In7Rh4Y3 in P-1, Y_{Rh}^0 (9-fold site), vs. pure elements, 28 atoms/cell by optB88-vdW (remark: doubtful: it includes the strain energy of another functional's geometry) → formation energy 1.76 eV
(11-20) ScYCSe surface in R3m, film 7.1 angstroms in thickness by HSE → surface energy 1.27 J/m²